{"compound": "Ni₂Al₃", "space_group": "P3̄m1, #164", "system": "isolated [21̄1̄0] wire in vacuum, 1.08 nm in diameter,, 27 atoms per unit cell, composition Al₁₆Ni₁₁, T = 300 K, transport along the wire axis", "method": "DFT (r2SCAN)", "remark": "not checked against measurements", "ballistic conductance G_b with E_F shifted by -0.2 eV [G₀]": 6.52, "ballistic conductance G_b with E_F shifted by -0.1 eV [G₀]": 5.84, "ballistic conductance G_b with E_F shifted by +0.1 eV [G₀]": 6.44, "ballistic conductance G_b with E_F shifted by +0.2 eV [G₀]": 5.46}
{"compound": "a Ga vacancy near the interface of Al2O3 on Ga-terminated GaAs(001)", "system": "9.0 Å into the GaAs from interface 2, the lower cation-terminated (001) face of GaAs against Al2O3, at a site bonded to 4 As", "method": "HISS", "remark": "one site in one model; a metastable level in HSE06; the same calculation in HSE06 missed its lab check", "E(-1/-2) − E_V, with E_V of GaAs [eV]": 0.59}
{"compound": "zinc-blende InP", "space_group": "F-43m", "system": "Re on In's site, net spin 2 μB at charge +2 and 1 μB at charge +1", "method": "hybrid DFT (HSE06)", "remark": "such barriers missed their lab check, and real ones can be far lower", "ΔE_b for e⁻ capture (Marcus), initial charge state +2 [eV]": 2.40, "classical activation energy for hole capture at charge +1, from the CC diagram [eV]": 0.03, "Marcus barrier height for hole trapping at the defect with charge +1 [eV]": 0.02}
{"compound": "gaseous CH2=C=CH2", "system": "name: allene", "method": "binary-encounter-Bethe (BEB) theory on G0W0 levels//ωB97X-D3(BJ)", "remark": "not checked against measurements", "⟨σ_ion v⟩ for Maxwellian electrons at kT_e = 2 eV [m³/s]": 2e-16, "⟨σ_ion v⟩ for Maxwellian electrons at kT_e = 3 eV [m³/s]": 1.6e-15, "⟨σ_ion v⟩ for Maxwellian electrons at kT_e = 5 eV [m³/s]": 1e-14, "⟨σ_ion v⟩ for Maxwellian electrons at kT_e = 10 eV [m³/s]": 5.3e-14}